Calculated properties

| Compound | Space group | System | Functional | Remark | Substitution energy [eV] |
|---|---|---|---|---|---|
| IrPtSi2 | Pmn21 | Ge substituting for Si (site 1 of 2), 1 in 16 | SevenNet-l3i5 (machine-learned potential) | - | 0.53 |
| Si3CO8 | C2, #5 | Al_Si defect (site 2 of 2), 1 in 12 | r2SCAN | doubtful: it includes the strain energy of another functional's geometry | 2.28 |
| SnGe3 | P3m1 | Sb substituting for Ge (next to 4 Ge), 1 in 27 | LDA | doubtful: it includes the strain energy of another functional's geometry | 0.50 |
| beta-Ti3Au | Pm-3n | Pt substituting for Au, 1 in 8 | PBEsol | - | -1.00 |